MgO (space group Fm-3m), Li on Mg's site next to a vacancy of O, charge 0, spin 1/2, about C4v symmetry, nucleus: Mg with 5 O at 2.04 to 2.12 Å, 3.12 Å from the atom with the most spin, mean of 4 alike
functional: r²SCAN on HSE06 geometries
remark: the isotropic part lacks core polarization
²⁵Mg isotropic hyperfine coupling constant: -12.5 MHz
²⁵Mg axial hyperfine parameter b (A∥ = a + 2b): -1.54 MHz